Sn3Pb2Si3 (P3m1, #156), +0.5% biaxial strain in the (10-10) plane by r2SCAN (remark: doubtful: differences from other cells or methods may come from unequal k-meshes, smearings or other settings; without LO-TO splitting) => highest-frequency Γ mode without LO–TO splitting 320 cm-1
Lu2BiSbO6 (R3, #146), +1% biaxial strain in the (0001) plane by MS-B86bl (remark: doubtful) => strain-induced change in total energy 1.925 meV/atom, average in-plane stress (tensile positive) 1.959 GPa
Ag2In2SeS3 (C2, #5), +0.5% biaxial strain in the (001) plane by optB86b-vdW => theoretical smallest direct gap 0.281 eV
Ga5PAs4 (I-4) by PBEsol => me* 0.04 m₀